Simulation summary

| compound | symmetry | case | functional | remark | result |
|---|---|---|---|---|---|
| monoclinic GaAl2Ir2La2 | No. 12 | - | HSE06 | - | transverse speed of sound in a polycrystal 2.251 km/s; elastic Debye temperature 272.8 K |
| tetragonal Ga4AuRh3La2 | No. 115 | H(i)⁰, supercell of 30 atoms | r2SCAN | - | density of states within about 0.4 eV of the Fermi level 0.654 states/eV per atom |
| trigonal diarsenic triselenide (As2Se3) | No. 164 | sheet, thickness of 2 layers | PBEsol+D3(BJ) | - | hole mass (harmonic mean over directions) 0.556 m_e |
| tetragonal Al5Ti4 | No. 139 | (110) face, film thickness 18.3 Å | OFR2 | - | density of states within about 0.2 eV of the Fermi level 0.892 states/eV per atom |
| BaCu2Si | P63/mmc | (10-10) surface, 10.7 Å film | HSE06 | doubtful: it includes the strain energy of another functional's geometry | surface energy 0.94 J/m² |
| rhombohedral Sn4ZnRh2 | No. 166 | (10-11) face, film thickness 7.4 Å | HSE06 | - | density of states within about 0.2 eV of the Fermi level 0.401 states/eV per atom |
| Mg2Pt | I4/mcm | (101) surface, 6.3 Å film | PBEsol | - | surface energy 1.24 J/m² |
| monoclinic In7Au2Sr3 | No. 12 | Ga(In) (7-fold site), 1 out of 21 | r2SCAN | - | substitution energy 0.12 eV |
| MgPd6Ga8 | - | (10-11) film, about 12 Å thick (on the ordered crystal's own axes) | HSEsol | - | calculated band gap 0.00 eV |
| orthorhombic Au3Sb2 | No. 72 | Ga(Sb), 1 out of 12 | r2SCAN | - | lattice constant a 6.511 Å; lattice constant b 11.37 Å; lattice constant c 6.020 Å; mean distance from the doped site to its 7 nearest neighbours 2.730 Å; change in volume per atom -1.088 % |
| hexagonal Zr4Mg3 | No. 176 | (0001) face, film thickness 9.9 Å | HSE03 | doubtful: it includes the strain energy of another functional's geometry | surface energy 1.30 J/m² |
| orthorhombic RuCo5Ge2Si | No. 38 | - | PBEsol | - | net moment 0.56 μB per atom |
| LiInSi2O6 | C2/c | (001) surface, 10.1 Å film | r2SCAN | - | ionization potential 6.23 eV |
| trigonal AlCo4W | No. 164 | - | r2SCAN | - | lattice constant a 4.694 Å; lattice constant c 7.614 Å; density 10.21 g/cm³; mean distance to the nearest neighbour 2.439 Å; shortest distance between two atoms 2.281 Å |
| beta-Cr2N | P-31m | (10-10) surface, 16.3 Å film | HSE06 | - | density of states within about 0.2 eV of the Fermi level 0.482 states/eV per atom |
| cubic PdRb2F6 | No. 225 | (111) face, film thickness 9.9 Å | sX-LDA | - | calculated band gap 5.29 eV |
| orthorhombic ordered CsKTe0.5Se0.5 | No. 74 | - | GW (G₀W₀@r²SCAN) | - | calculated band gap 3.59 eV |
| chalcopyrite ZnSiSb2 | - | (110) face, film thickness 8.5 Å | LDA | - | electron affinity 4.74 eV |
| tetragonal TaHf2Si2 | No. 127 | (100) face, film thickness 13.6 Å | HSE06 | - | density of states within about 0.2 eV of the Fermi level 0.498 states/eV per atom |
| hexagonal PbMgSSe | No. 187 | (11-20) face, film thickness 7.9 Å | r2SCAN | - | surface energy 0.25 J/m² |
| Ba2SrPd | Immm | - | optB88-vdW | - | density of states within about 0.4 eV of the Fermi level 0.685 states/eV per atom |
| trigonal PbMnTeO6 | No. 149 | (11-20) face, film thickness 5.1 Å | PBEsol | not the ground state | electron affinity 5.49 eV |
| triclinic scandium sesquitelluride (Sc2Te3) | No. 2 | V(Te)⁰ (site 3 of 6), supercell of 40 atoms | r2SCAN | - | mean outward shift of the defect site's first shell of neighbours 0.312 Å; largest shift of a host atom 0.338 Å |
| orthorhombic AuPd3La2P4 | No. 21 | Te(P) (site 2 of 3), 1 out of 12 | HSE06 | - | density of states within about 0.4 eV of the Fermi level 0.294 states/eV per atom |